Simulation summary

tetragonal Ba<sub>4</sub>PdAu [#123] | r²SCAN | average QTAIM atomic volume of Ba: 35.4 Å3 | average QTAIM atomic volume of Pd: 47.8 Å3 | average QTAIM atomic volume of Au: 51.8 Å3
tetragonal Ag<sub>4</sub>Au<sub>5</sub>Al [#123] | r²SCAN | average QTAIM atomic volume of Ag: 16.0 Å3 | average QTAIM atomic volume of Au: 20.3 Å3 | average QTAIM atomic volume of Al: 5.9 Å3
monoclinic caesium trivanadate [#11] | r²SCAN | average QTAIM atomic volume of Cs: 36.0 Å3 | average QTAIM atomic volume of V: 6.8 Å3 | average QTAIM atomic volume of O: 15.0 Å3
BaMnP2Se8 [P-3] | r2SCAN+rVV10 | average QTAIM atomic volume of Ba: 27.3 Å3 | average QTAIM atomic volume of Mn: 10.6 Å3 | average QTAIM atomic volume of P: 15.3 Å3 | average QTAIM atomic volume of Se: 28.2 Å3
cubic Cs<sub>2</sub>RbAlH<sub>6</sub> [#225] | r²SCAN | average QTAIM atomic volume of Cs: 36.3 Å3 | average QTAIM atomic volume of Rb: 26.2 Å3 | average QTAIM atomic volume of Al: 4.8 Å3 | average QTAIM atomic volume of H: 13.0 Å3
orthorhombic Ba<sub>2</sub>Rh<sub>5</sub>Ge<sub>4</sub> [#69] | r²SCAN | average QTAIM atomic volume of Ba: 24.7 Å3 | average QTAIM atomic volume of Rh: 20.2 Å3 | average QTAIM atomic volume of Ge: 17.1 Å3
triclinic C<sub>11</sub>H<sub>14</sub>N<sub>4</sub>O<sub>5</sub> [#2] | r2SCAN+rVV10 | average QTAIM atomic volume of C: 7.5 Å3 | average QTAIM atomic volume of H: 4.8 Å3 | average QTAIM atomic volume of O: 17.8 Å3 | average QTAIM atomic volume of N: 12.1 Å3
cubic Cu<sub>4</sub>SnSb [#216] | r²SCAN | average QTAIM atomic volume of Cu: 13.0 Å3 | average QTAIM atomic volume of Sn: 19.8 Å3 | average QTAIM atomic volume of Sb: 21.8 Å3
tetragonal Sc<sub>2</sub>HfPt<sub>2</sub> [#127] | r²SCAN | average QTAIM atomic volume of Sc: 10.9 Å3 | average QTAIM atomic volume of Hf: 19.8 Å3 | average QTAIM atomic volume of Pt: 28.1 Å3
Tl2LaCeSe4 [P2/m] | r2SCAN+rVV10 | average QTAIM atomic volume of Tl: 32.0 Å3 | average QTAIM atomic volume of La: 22.2 Å3 | average QTAIM atomic volume of Ce: 21.6 Å3 | average QTAIM atomic volume of Se: 35.7 Å3
triclinic MnHfV<sub>2</sub>O<sub>6</sub> [#1] | r2SCAN+U | average QTAIM atomic volume of Mn: 10.1 Å3 | average QTAIM atomic volume of Hf: 10.2 Å3 | average QTAIM atomic volume of V: 8.0 Å3 | average QTAIM atomic volume of O: 12.4 Å3
monoclinic Zr<sub>2</sub>Se<sub>2</sub>S [#15] | r²SCAN | average QTAIM atomic volume of Zr: 13.9 Å3 | average QTAIM atomic volume of Se: 29.3 Å3 | average QTAIM atomic volume of S: 25.6 Å3
calciborite (CaB2O4) [Pccn] | r²SCAN | average QTAIM atomic volume of Ca: 11.3 Å3 | average QTAIM atomic volume of B: 1.4 Å3 | average QTAIM atomic volume of O: 14.3 Å3
K3AgCd2F9 [P-3m1] | r²SCAN | average QTAIM atomic volume of K: 21.2 Å3 | average QTAIM atomic volume of Ag: 14.5 Å3 | average QTAIM atomic volume of Cd: 13.5 Å3 | average QTAIM atomic volume of F: 16.2 Å3
orthorhombic HgCdPBr [#51] | r2SCAN+rVV10 | average QTAIM atomic volume of Hg: 28.5 Å3 | average QTAIM atomic volume of Cd: 22.4 Å3 | average QTAIM atomic volume of P: 27.2 Å3 | average QTAIM atomic volume of Br: 37.2 Å3
MgRhAl11 [C2/m] | r²SCAN | average QTAIM atomic volume of Mg: 7.4 Å3 | average QTAIM atomic volume of Rh: 33.4 Å3 | average QTAIM atomic volume of Al: 15.8 Å3